Simulation summary

| Formula | Space group | System | Method | Result |
|---|---|---|---|---|
| triclinic C7H11NO5 | #2 | -2% [010] uniaxial strain | HSE06+D3(BJ) | computed smallest valence-to-conduction band gap at the same k-point 3.966 eV; uniaxial stress σ (positive in tension) -0.287 GPa |
| K2TlPO4 | Imm2 | +0.75% biaxial strain in the (001) plane | DFT (PBEsol) | computed smallest valence-to-conduction band gap at the same k-point 3.741 eV |
| triclinic HgAg2SiSeTe3 | #1 | - | HSE06 hybrid DFT | computed smallest valence-to-conduction band gap at the same k-point 0.808 eV |
| rhombohedral strontium tin zirconium oxide (SrSnZr2O6) | #146 | at 4 GPa | r2SCAN meta-GGA | computed smallest valence-to-conduction band gap at the same k-point 3.353 eV |